Q: What does RPBE on rescaled r2SCAN geometries give for an unsupported 0.66-nm-thick nanosheet with (111) faces, made of Rh (space group Fm3̄m) (thickness: 3 atomic layers, top-side adsorbate: ordered Cl at 8 atoms/nm², temperature: 300 K, transport direction: [101̄]) (remark: not checked against measurements; the adsorbed atoms are so close that they probably repel and overlap)?
A: The ballistic Landauer conductance per width is 13.3 G₀/nm, the specific ballistic conductance Gb/A is 1.55 ×10¹⁵ S/m², the Sharvin conductance per unit area relative to the bulk value is 0.685, the relative conductivity σ/σ_bulk (constant-τ approximation, same τ for both) is 0.440 and the ballistic conductance normalised by that of the bare film for the same transport direction is 0.762.

Q: What does PBEsol ΔSCF on r2SCAN+rVV10 geometries give for an O atom (bonded to C, and to Ti of the surface; one of 2 alike) of intact adsorbed W(CO)6 on clean (001) face of TiSi₂ in the C54 structure (surface coverage 0.64 nm⁻²) (remark: its lab check passed, but had no case like this; the thin slab distorts; the surface is metastable, as it has a lower form; at best metastable, as a reacted form is lower)?
A: The oxygen 1s electron binding energy below the Fermi level after calibration against a single experimental peak is 530.45 eV.

Q: What does HSE06 (partly with r2SCAN force constants) + T-matrix and Boltzmann transport give for Cd on C's site in 3C-SiC (space group F-43m) (charge +1, 3 unpaired electrons, no free-carrier scattering, 1e20 defects/cm³) (remark: the same calculation in r2SCAN missed its lab check on dopants that give free carriers; the defect's scattering is probably a little low; leaves out scattering by the defect's spin or reorientation; may not be converged in the phonon mesh; from a small supercell, whose images affect the defect strongly)?
A: The lattice thermal conductivity κL at 200 K is 224 W/(m·K), the lattice thermal conductivity κL at 400 K is 157 W/(m·K) and the lattice thermal conductivity κL at 600 K is 120 W/(m·K).

Task: estimate the r2SCAN ΔSCF result for an yttrium–oxygen divacancy (V_Y–V_O) in bixbyite Y₂O₃ (charge -1, on the Y site with 6 O at 2.25 to 2.33 Å, atom: Y with 6 O at 2.14 to 2.40 Å, 3.4 Å from the defect) (remark: such values missed their lab check, which had only other elements).
Answer: Y 3d core-level shift relative to the same site in the perfect crystal -0.75 eV, Y 3d core-level binding energy shift relative to the average over Y sites in the perfect crystal -0.67 eV, Y 3d initial-state CLS vs. the equivalent site in defect-free bulk -0.75 eV and screening contribution to the Y 3d binding-energy shift with respect to the corresponding site in the pristine crystal 0.00 eV

Task: estimate the DFT (r2SCAN) result for tetragonal HfO₂ (P42/nmc) (pinned to the (011) surface mesh of the polar phase at +2% biaxial strain, own lowest-energy film orientation) (remark: the same calculation in r2SCAN+rVV10 missed its lab check; the tetragonal cell is distorted, and is tetragonal only on average).
Answer: energy relative to the polar orthorhombic Pca2_1 film 68.9 meV per formula unit

Q: What does RPBE at r2SCAN's lattice give for an interstitial hydrogen atom (Hᵢ) in sphalerite-type CdTe (defect charge -1, point group C2v)?
A: The mean bond length d_H–Cd from the defect H to its 2 nearest Cd atoms (64-atom host supercell, 1×1×1 k-mesh) is 1.965 Å.

Q: What does TASK give for an O dangling bond (backed by one Si) near the interface of SiO2 on Si0.75Ge0.25(001) strained to Si (5.4 angstroms inside the SiO₂ (amorphous) from interface 1) (remark: one site in one model; shallow levels aren't counted)?
A: The thermodynamically stable charge state for all Fermi levels in the Si₀.₇₅Ge₀.₂₅ gap is -1 e.

Task: estimate the rev-vdW-DF2//r2SCAN+rVV10 result for the reaction [C2H6N]* + HfCl4 → Cl* + [C2H6N]HfCl3 at a full inhibitor layer of tris(dimethylamino)(methyl)silane (bound by SiMe(NMe2)3 → SiC5H15N2* + C2H6N*; 1.3 per nm²) on pristine W(110) (1.48 nm² surface unit cell) (remark: not checked against measurements; an unconfirmed saddle).
Answer: ETS relative to the separated reactants 1.24 eV and activation barrier from the adsorbed state 1.64 eV

Task: estimate the DFT (PBEsol) result for Al₃Y with an amorphous structure (amorphized by a melt-quench cycle) (remark: a learned potential made the glass).
Answer: shortest Y–Y distance 3.27 Å, Y–Al distance of closest approach 2.76 Å and shortest Al–Al distance 2.48 Å

Q: What does rev-vdW-DF2 give for c-[CH(O)CHCHCHCHCHCHCH]* + O* → c-[C(O)CHCHCHCHCHCHCH]* + OH* on Cu(111) (remark: not checked against measurements)?
A: The ΔE_rxn (species adsorbed separately) is -1.11 eV.

Task: estimate the r2SCAN+rVV10//rev-vdW-DF2 result for the elementary step SiF₃N(CH₃)₂* → N(CH₃)₂* + SiF₃* on NiSi(111) with mixed Ni/Si termination (remark: not checked against measurements).
Answer: ΔE_rxn (species adsorbed separately) -0.75 eV

Task: estimate the r2SCAN-D4//ωB97X-D3(BJ) result for the gas-phase dissociation GeMe(vinyl) → GeMe + C2H3 (remark: not checked against measurements).
Answer: D_0 2.99 eV

Task: estimate the rev-vdW-DF2 + harmonic transition-state theory result for inward hydrogen diffusion at RuAl(100) (Al-terminated) (the most weakly bound atom of an adsorbed layer of 9.8 H atoms/nm² (7 per cell), with the others left on the surface, from its most stable site on the surface to that up to 2.15 Å deep, no tunneling) (remark: not checked against measurements).
Answer: rate constant at 200 °C expressed as log₁₀(k/s⁻¹) 1.8, rate constant at 300 °C expressed as log₁₀(k/s⁻¹) 3.7 and rate constant at 400 °C expressed as log₁₀(k/s⁻¹) 5.1

Task: estimate the hybrid DFT (HSE06) result for a gallium-site vacancy (V_Ga) in 3C-GaP (charge 0, spin 3/2, about Td symmetry, nucleus: P with 4 Ga at 2.36 to 2.38 Å, 3.9 Å from the atom with the most spin, mean of 12 alike) (remark: the isotropic part lacks core polarization).
Answer: eigenvalue of A(³¹P) closest to zero 5.78 MHz, intermediate-magnitude principal value of the ³¹P hyperfine tensor 6.03 MHz and ³¹P HFC Azz (principal value of largest magnitude) 21.8 MHz

Q: What does DFT (PBEsol) give for LaI (space group P63/mmc) (r2SCAN structure) (remark: the structure isn't fully relaxed; without dispersion, so weakly bound layers or chains may lie too far apart)?
A: The ρλ along the a axis at constant λ is 24.9 ×10⁻¹⁶ Ω m², the ρ₀λ product along c (constant mean free path approximation) is 64.4 ×10⁻¹⁶ Ω m² and the ratio λ/⟨σ⟩ of mean free path to direction-averaged conductivity (constant λ) is 31.3 ×10⁻¹⁶ Ω m².

Task: estimate the LDA + Landauer transport result for Mn substituting for Al at the Σ5 (210)[001] symmetric tilt grain boundary in L12 Al₃Sc (GB solute coverage = 2.68 atoms nm⁻²) (remark: the same calculation in r2SCAN missed its lab check on pure metals' clean boundaries; what a magnetic solute adds depends strongly on the functional; may not be converged).
Answer: excess specific resistance relative to the clean boundary 0.8 fΩ m², resistance–area product (RA) 2.29 fΩ m², 1 − T̄ (T̄ = mean electron transmission probability) 56.9 % and Landauer–Büttiker conductance per unit area 0.2488 ×10¹⁵ S/m²

Task: estimate the ωB97M-V//ωB97X-D3(BJ) result for the gas-phase dissociative electron attachment e⁻ + HfCp(OH) → HfCp + OH⁻ (remark: not checked against measurements; spin-contaminated).
Answer: thermochemical threshold at 0 K 4.05 eV

Q: What does LDA on r2SCAN+rVV10 geometries give for a free-standing (100) slab of tetragonal (P42/nmc) ZrO₂ with 8 cation layers (indexing cell: 3.6 × 3.6 × 5.2 Å, adsorbate: O (as peroxide), coverage per face: 1 O per 37 Å² cell) (remark: not checked against measurements)?
A: The energy of the parent bulk crystal relative to the bulk monoclinic (P21/c) phase is 54.7 meV per cation.

Task: estimate the PBEsol on r2SCAN geometries result for interstitial Ni in amorphous Al₂O₃ (defect charge +1, EF at mid-gap, mean over cells (lowest-energy site in each)) (remark: not checked against measurements; a learned potential made the glass; the glass settled further in some cells).
Answer: heat of solution relative to bulk Ni 1.79 eV and dissolution energy with respect to a free Ni atom -3.67 eV

Q: What does ωB97M-V//ωB97X-D3(BJ) give for the gas-phase ion-pair dissociation e⁻ + XeF₃ → XeF₂⁺ + F⁻ + e⁻ (remark: not checked against measurements)?
A: The thermochemical threshold at 0 K is 9.14 eV.

Task: estimate the r2SCAN+rVV10//rev-vdW-DF2 result for Rh(C₂H₅)F adsorbed on RhAl(110) exposing both Al and Rh atoms (remark: the same calculation in rev-vdW-DF2 missed its lab check).
Answer: ΔEf [Rh(s), CH₄(g), HF(g), H₂(g) reference] 1.35 eV

Q: What does r2SCAN-D4/SMD//B3LYP-D4 give for the aqueous oxidation of the Ge-Si bond of GeH-Si at a corner of a ten-atom cage cut from silicon and capped with H, as on a (111) face, with Si elsewhere (a cluster model of SiGe) by HO2⁻ (1 M etchant, +3 explicit H2O, multi-step oxidation) (remark: this method missed its lab check)?
A: The ΔG of the reactant complex vs. separated reactants (25 °C) is 27.4 kJ/mol, the Gibbs free energy of the first transition state (Si-O bond formation) relative to the separated reactants at 25 °C is 41.3 kJ/mol, the ΔG of the pre-cleavage intermediate measured from the separated reactants at 25 °C is 6.0 kJ/mol, the Gibbs energy of the second transition state relative to the separated reactants (Ge-O forms, Ge-Si breaks and O-O breaks, 25 °C) is 10.3 kJ/mol and the product-complex free energy at 25 °C, referenced to the free reactants is -382.3 kJ/mol.

Q: What does harmonic transition-state theory on RPBE//rev-vdW-DF2 give for the reaction Ru(acac)2* → Ru(acac)* + acac* on Ru/Si-terminated CsCl-type RuSi(110) (acac: acetylacetonate) (remark: the surface itself rearranges; DFT didn't follow the whole path)?
A: The log10 of the forward rate constant in s⁻¹ at 200 °C is 3.8, the log10 of the forward rate constant in s⁻¹ at 300 °C is 5.3, the log10 of the forward rate constant in s⁻¹ at 400 °C is 6.4 and the log10 kb (s⁻¹ per site, unit coverages) at 300 °C is 0.0.

Task: estimate the RPBE result for a 2-atom Rh cluster on bare TiN(111), ending in Ti (lowest form found, unreacted with the surface) (remark: the same calculation in r2SCAN+rVV10 missed its lab check; the program warned about an electronic state; the slab's magnetism may be an artefact).
Answer: Eb/n relative to isolated adatoms (positive = attractive) 0.03 eV, detachment energy of one atom to an isolated adatom 0.05 eV, energy per atom above the bulk-metal reference -0.79 eV and Eb/n relative to isolated gas-phase atoms (positive = bound) 5.77 eV

Task: estimate the r2SCAN ΔSCF on r2SCAN+rVV10 geometries result for a C atom (bonded to 2 H and 2 C; 3.4 Å above the adsorbate-free surface's top heavy atom; one of 3 alike) of intact adsorbed HexSH on bare Mo(110) surface (surface coverage 0.89 nm⁻²) (remark: its lab check passed, but had no case like this; at best metastable, as a reacted form is lower).
Answer: carbon 1s electron binding energy below the Fermi level after calibration against a single experimental peak 284.81 eV

Task: estimate the PBE0-D3(BJ) result for the gas-phase reaction VPhCl3 → VCl3 + Ph (remark: not checked against measurements).
Answer: ΔH_diss(298 K) of the bond 208.0 kJ/mol and reaction entropy change at 298 K, 1 bar 169 J/(mol K)

Q: What does DD-RSH-CAM give for an interstitial silicon atom (Siᵢ) in As₂Se₃ (space group C2/m)?
A: The nearest-neighbour Si–Se distance, charge state +4 is 2.27 Å, the nearest-neighbour Si–Se distance, charge state +2 is 2.22 Å and the nearest-neighbour Si–Se distance, charge state 0 is 2.25 Å.

Q: What does HSE06 on r2SCAN geometries give for an O atom (bonded to 1 In, 1 Ga and 1 Zn; 2.72 Å from the defect) at an O vacancy holding one H (charge +1; as H on metal; the missing O was bonded to 1 In and 2 Zn; nearest metals Zn at 1.8 Å, In at 2.2 Å, Zn at 2.9 Å, Ga at 3.1 Å and Ga at 3.2 Å) in amorphous InGaZnO4 of low density (5.24 g/cm³) (remark: such values missed their lab check; a learned potential made the glass)?
A: The ¹⁷O quadrupolar coupling constant C_Q is 3.32 MHz.

Task: estimate the PBEsol on r2SCAN geometries result for Al-site Be at the (112̄0) prism-plane stacking fault in AlN (space group P6₃mc) (fault vector 1/2[11̄01], defect charge q = -1) (remark: not checked against measurements).
Answer: ΔE_seg (site adjacent to the fault plane, nearest position, negative = segregation favored) -0.124 eV

Task: estimate the r2SCAN with HSE06 band edges result for titanium on the hafnium site (Ti_Hf) in ordered Hf₀.₅Zr₀.₅O₂ (space group P2₁) (alloy with an ordered atomic arrangement) (remark: this method missed its lab check on levels).
Answer: zero-phonon line for hole capture in charge state -1 3.99 eV, Franck–Condon relaxation energy on hole trapping by the -1 charge state 0.89 eV, avg. phonon energy (h⁺ capture at q = -1) 71 meV, lower bound on the Huang–Rhys factor S for hole capture in charge state -1 12.6, classical NMP hole-capture barrier (initial charge state -1) 2.68 eV and emission linewidth at 300 K for hole capture by the -1 charge state 0.63 eV

Q: What does DFT (r2SCAN) give for an O atom (bonded to 2 In, 1 Ga and 1 Zn; 3.86 Å from the defect) at an O vacancy holding two H (charge 0; as two H on metals; the missing O was bonded to 1 In, 1 Ga and 2 Zn; nearest metals In at 1.9 Å, Ga at 2.0 Å, Zn at 2.1 Å, Zn at 2.2 Å and Zn at 3.6 Å) in In-Ga-Zn oxide (amorphous, 2:1:1 metal atomic ratio) (remark: such values missed their lab check; a learned potential made the glass; the sign means little, as η is near 1)?
A: The ¹⁷O quadrupolar coupling constant C_Q is 4.09 MHz and the ηQ is 0.90.

Task: estimate the DFT (PBEsol) result for decohesion at a (0001) layer of phosphorus atoms substituting for cobalt in Co (space group P6₃/mmc) (P at the cleaved surface after relaxation, P areal density 4.78 nm⁻², i.e. 1 per 4 in-plane primitive cells, uncharged cell, interlayer spacing 1.98 Å at the cut).
Answer: q_Bader(P) -0.46 e, minimum P-Co distance 2.368 Å, P height above the topmost host atom -0.05 Å and magnetic moment on the P atom 0.02 μB